First-principles data

Cr1 Ga1 Ru1 Ti1 (F-43m)
functional: DFT-r2SCAN
incompressibility: 181 GPa

Mg5P8 (C2/m)
functional: DFT-r2SCAN
ΔHf: -0.5 eV atom⁻¹

B1 Ba3 O7 P1 (P63mc)
functional: DFT-HSE06
calculated lowest direct bandgap: 5.00 eV
calculated band gap with SOC: 5.00 eV

NaSr2CmTi4O12 (P-42m)
functional: DFT-r2SCAN
effective density of states in the valence band at room temperature: 1.8e+20 cm⁻³
splitting between the top valence band and the next same-spin band: 0.00 eV
separation of the valence-band edges of the two spin channels: 0.08 eV

H6 Na2 O6 Pb1 (R-3)
functional: DFT-HSE06
calculated Eg: 4.0 eV

Ba1 La7 Mg5 Nb3 O24 (P1)
functional: r²SCAN + spin-orbit coupling
spin-splitting energy ΔE (VB): 0.00 meV
conduction-band spin splitting: 0.00 meV

Zr2PtCu (Amm2)
functional: DFT-r2SCAN
relative change in magnetic moment per unit volumetric strain, (dM/M)/(dV/V): 1.59
K: 150 GPa

Eu1 Np1 O8 P2 (P-1)
functional: DFT-HSE06
calculated Eg: 0.1 eV

Ir1 Mg6 (Cmcm)
functional: DFT-r2SCAN
resistivity–mean free path product along the worst axis: 20.8 ×10⁻¹⁶ Ω m²

AuCl3 (gold(III) chloride) (P21/c)
functional: r²SCAN+rVV10 shifted to the HSE06 gap
refractive index at 589 nm for light polarized along b: 2.11
principal refractive index at 589 nm (axis nearly normal to the ab plane): 2.53
refractive index n at 4° from [100] (λ = 589 nm): 2.62

Cu1 Ga2 Sc4 Zn1 (R-3m)
functional: DFT-r2SCAN
incompressibility: 88 GPa

Hf1 O6 S1 (Pnma)
functional: DFT-r2SCAN
ΔE_hull: 98 meV/atom
atomization energy per atom: 5.33 eV atom⁻¹
theoretical density: 4.68 g cm⁻³
energy of formation including the spin-orbit interaction: -2.029 eV atom⁻¹